Computed values

r2SCAN ΔSCF on r2SCAN+rVV10 geometries gives a Cl atom (in CH3Cl2Si; bonded to Si, and to Hf of the surface) of reacted SiMeCl3 (split into CH3Cl2Si (on Hf and O) and Cl (on Hf)) on surface-hydroxylated m-HfO₂(-111) (2.3 OH_t and 2.3 OH_br per nm²) (0.76 nm⁻² coverage) (remark: its lab check passed, but had no case like this; other products may be lower) a Cl 2p3/2 core-level binding energy (CLBE, from the surface's pre-adsorption vacuum level, aligned to one measured peak) of 205.14 eV.